{"compound": "WSeTe", "system": "freestanding sheet, -1% biaxial strain in its plane", "method": "r²SCAN+D3(BJ)", "lowest optical phonon at the zone centre (negative if imaginary) [cm⁻¹]": 142.1}
{"compound": "Ga2Al2P3As", "space_group": "Amm2", "system": "+2.4% uniaxial strain along [010]", "method": "DFT-PBE", "lowest optical phonon at the zone centre (negative if imaginary) [cm⁻¹]": 79.31, "mean electronic relative permittivity": 10.00, "long-wavelength refractive index (mean over directions)": 3.163}
{"compound": "Ga2AlSb3", "space_group": "Imm2", "method": "PET-OMat-S (machine-learned potential)", "lowest optical phonon at the zone centre (negative if imaginary) [cm⁻¹]": 59.48}
{"compound": "GaScO3", "space_group": "R-3", "method": "SevenNet-0 (machine-learned potential)", "lowest optical phonon at the zone centre (negative if imaginary) [cm⁻¹]": 158.3}
{"compound": "Li12Ga4SO11", "space_group": "Amm2", "method": "PET-OMat-S (machine-learned potential)", "lowest optical phonon at the zone centre (negative if imaginary) [cm⁻¹]": -69.66}
{"compound": "LiBSe2", "space_group": "P3m1", "system": "+1.5% biaxial strain in the (0001) plane", "method": "DFT (LDA)", "lowest optical phonon at the zone centre (negative if imaginary) [cm⁻¹]": 47.08}
{"compound": "C", "space_group": "R-3m", "system": "+1% biaxial strain in the (0001) plane", "method": "DFT (LDA)", "lowest optical phonon at the zone centre (negative if imaginary) [cm⁻¹]": 17.89}
{"compound": "S", "space_group": "P3121", "method": "PBEsol+D3", "lowest optical phonon at the zone centre (negative if imaginary) [cm⁻¹]": 178.9}
{"compound": "monoclinic KO3Cl", "space_group": "P21/m", "observed": "refractive index 1.409 (monoclinic, at 589 nm, lower of two listed indices)", "method": "DFT-PBEsol", "lowest optical phonon at the zone centre (negative if imaginary) [cm⁻¹]": 52.80, "mean electronic relative permittivity": 2.314, "long-wavelength refractive index (mean over directions)": 1.521}
{"compound": "ScZnInO4", "space_group": "R3m", "method": "DFT (LDA)", "lowest optical phonon at the zone centre (negative if imaginary) [cm⁻¹]": 81.24}
{"compound": "V4ZnC3", "space_group": "P63/mmc", "method": "MACE-MPA-0 (machine-learned potential)", "lowest optical phonon at the zone centre (negative if imaginary) [cm⁻¹]": 59.35}
{"compound": "BAlN2", "space_group": "P-4m2", "method": "DFT-PBE", "lowest optical phonon at the zone centre (negative if imaginary) [cm⁻¹]": 425.0, "mean electronic relative permittivity": 4.833, "long-wavelength refractive index (mean over directions)": 2.199, "birefringence (extraordinary less ordinary index)": 0.007}